Calculated properties

Crystal & Symmetry & Case & Theory & Remark & Result \\
\hline
alpha-quartz GeO2 & - & Si_Ge–Al_Ge center, charge 0, spin 1/2, about C1 symmetry, nucleus: Ge with 4 O at 1.73 to 1.75 Å, 3.72 Å from the atom with the most spin & DD-PBE0 on HSE06 geometries & HSE06, which gave the structure, may spread the hole too far & ⁷³Ge quadrupolar coupling constant -14.6 MHz; atomic spin population (Voronoi partitioning) -0.001 electrons \\
Al & Fm-3m & vacancy-mediated Cu diffusion, on the Al sublattice, in a pair with one Al vacancy & PBEsol on r²SCAN geometries & the same calculation in r2SCAN missed its lab check on differences between solutes & activation energy of diffusion with equilibrium vacancies 1.31 eV; activation energy for diffusion with a frozen-in vacancy concentration 0.62 eV \\
fluorinated β-Ga2O3(010) with 11.6 F/nm² & - & ligand transfer F* + AlCl(CH3)2 → CH3* + AlFCl(CH3), which hands CH3 to a top Ga atom (originally bonded to 3 F and 2 O; already with 2 CH3 in place of as many F; already 2.8 Å from its original site), periodic surface cell, 1.37 nm² in area & RPBE//r²SCAN+rVV10 & not checked against measurements; other bonds change too; the surface is metastable, as it has a lower form & ΔEr from isolated reactants to desorbed products -0.64 eV \\
Br adsorbed on clean Nb(110), coverage 3.3 nm⁻² & - & reaction HBr(g) → Br(surface) + 1/2 H2(g), periodic surface cell, 0.92 nm² in area & rev-vdW-DF2//r²SCAN+rVV10 & r2SCAN+rVV10 missed its lab check & average reaction energy from zero to this coverage -2.78 eV \\